Calculated properties

Q: What does optB88-vdW//r2SCAN+rVV10 give for the reaction O-[C5H13O2Si]* + Hf(OtBu)4 → O-Hf(OtBu)3* + [C5H13O2Si]OtBu (Hf(OtBu)4 = tetrakis(tert-butoxo)hafnium) at a full inhibitor layer of trimethoxy(propyl)silane (bound by Si(nPr)(OMe)3 + H* → SiC5H13O2* + CH4O; 2.8 per nm²), less one molecule per cell, on amorphous SiO2 with 4.1 OH per nm² (1.45 nm² cell) (remark: not checked against measurements; one patch of a glass that a learned potential made; the slab has a lower form)?
A: The reaction energy before product desorption, relative to the separated reactants is -0.01 eV.